Calculated properties

r²SCAN gives NbNi$_6$Ge (#187) a density of states N(E) averaged over approximately E$_F$ ± 0.2 eV of 0.412 states/eV per atom.
PBEsol+SOC predicts that MoSi2-type Ti$_2$Pd (#139) (uniaxially strained by -2.25% along [100]) has a density of states N(E) averaged over approximately E$_F$ ± 0.2 eV of 0.699 states/eV per atom and a Fermi velocity averaged over the Fermi surface of 3.757 10⁵ m/s.
vdW-DF-cx gives Zr$_3$S$_3$Se$_2$Te (#8) a density of states N(E) averaged over approximately E$_F$ ± 0.2 eV of 0.107 states/eV per atom.
r²SCAN predicts that NbNi$_4$ (#87) has a density of states N(E) averaged over approximately E$_F$ ± 0.2 eV of 1.139 states/eV per atom.
GGA-PBEsol predicts that Zr$_2$MgIn (#65) has a density of states N(E) averaged over approximately E$_F$ ± 0.2 eV of 0.781 states/eV per atom, a Fermi velocity averaged over the Fermi surface of 3.454 10⁵ m/s, an isotropic shear modulus μ (Hill approximation) of 42.40 GPa, a Young's modulus E in the Hill approximation of 109.7 GPa, an isotropically averaged Drude plasma energy of 4.154 eV and a direction-averaged ρλ of 13.24 10⁻¹⁶ Ω m².
r²SCAN gives Sc2Au3In2 (R-3m) (on the lattice of Sc2Rh3In2) a density of states N(E) averaged over approximately E$_F$ ± 0.2 eV of 0.525 states/eV per atom.
r2SCAN-L predicts that IrGe2 (Pnnm) has a density of states N(E) averaged over approximately E$_F$ ± 0.2 eV of 0.413 states/eV per atom.
r²SCAN gives TaVGa$_2$ (#38) a density of states N(E) averaged over approximately E$_F$ ± 0.2 eV of 0.315 states/eV per atom and a Fermi velocity averaged over the Fermi surface of 3.648 10⁵ m/s.